formula  system  functional  remark  log10 of the ratio of the uptake rate on Mo(110) to that on SiO<sub>2</sub> at 250 °C  log10 of the ratio of the uptake rate on Mo(110) to that on SiO<sub>2</sub> at 400 °C  log10 of the ratio of the uptake rate on Mo(110) to that on SiO<sub>2</sub> at 550 °C
clean molybdenum (110) versus OH-terminated amorphous SiO<sub>2</sub> (4.1 OH/nm²)  initial uptake of MoCl5 after the inhibitor 2,2,6,6-tetramethyl-3,5-heptanedione (enol) (100 Pa; a full layer wherever it stays), precursor supplied at 10 Pa  transition-state theory on optB88-vdW//r2SCAN+rVV10 (no better than guessing on published processes)  r2SCAN+rVV10 missed its lab check on sticking probabilities; first steps on ideal surfaces, not a film's selectivity; one patch of a glass that a learned potential made; the slab has a lower form; this approach missed its lab check on selectivity; uptake on Mo(110) may be too high; uptake on SiO2 may be too low  8.3  7.7  7.2